Calculated properties

According to transition-state theory on optB88-vdW//r2SCAN+rVV10 (no better than guessing on published processes), the initial uptake of (1-ethyl-1,4-cyclohexadiene)(ethylbenzene)ruthenium with no inhibitor on bare Ru(0001) versus α-cristobalite SiO2(101) with 4.9 Si-H per nm² (P_prec = 10 Pa) (remark: r2SCAN+rVV10 missed its lab check on sticking probabilities; first steps on ideal surfaces, not a film's selectivity; this approach missed its lab check on selectivity; uptake on H-terminated cristobalite is rough; uptake on Ru(0001) may be too high) has a log10 of the uptake rate on Ru(0001) over that on H-terminated cristobalite (150 °C) of 13.2, a log10 of the uptake rate on Ru(0001) over that on H-terminated cristobalite (250 °C) of 11.5 and a log10 of the uptake rate on Ru(0001) over that on H-terminated cristobalite (350 °C) of 10.4.